Calculated properties

AcAlO3 (space group Pm-3m) was studied in r²SCAN, where its shear modulus equals 135 GPa and its elastic modulus equals 331 GPa.

Mg2Zn7InSbTeO16 (space group C2221) was studied in r²SCAN, where its shear modulus equals 64 GPa and its elastic modulus equals 168 GPa.

Within r²SCAN, SrScIr (space group P4/nmm) is found to have a shear modulus of 25 GPa and an elastic modulus of 64 GPa.

RbSrLa(PO4)2 (space group P64) was studied in PBEsol, where its shear modulus equals 42 GPa and its elastic modulus equals 109 GPa.

BaLaScOsSiO3 (space group Pbcm) was studied in r²SCAN, where its shear modulus equals 60 GPa and its elastic modulus equals 146 GPa.

Within r²SCAN+rVV10, In2O3 (space group Pbcn) is found to have a shear modulus of 76 GPa and an elastic modulus of 201 GPa. In experiments on In2O3 (phase not stated), the Young's modulus is 160.03 GPa (film, 298 K, crystallised by plasma bombardment at -800 V bias, on glass, 30 nm indentation depth, nanoindentation).

Within r²SCAN, copper(I) sulfide (space group Fm-3m) is found to have a shear modulus of 23 GPa and an elastic modulus of 65 GPa.

Within r²SCAN+rVV10, La3Cu3Bi4 (space group I-43d) is found to have a shear modulus of 47 GPa and an elastic modulus of 116 GPa.